First-principles data

monoclinic HfO2 (P21/c), S on O's site next to W on Hf's site, charge +1, spin 1/2, on the O site with 4 Hf at a mean 2.20 Å, about C1 symmetry, nucleus: Hf with 6 O at 2.00 to 2.36 Å and 1 S at 2.48 Å, 3.77 Å from the atom with the most spin | PBEsol on HSE06 geometries (remark: hardly checked against measurements for such a metal; the isotropic part lacks core polarization) | isotropic ¹⁷⁷Hf hyperfine coupling a: 16.9 MHz | axial ¹⁷⁷Hf hyperfine coupling b (A∥ = a + 2b): 0.97 MHz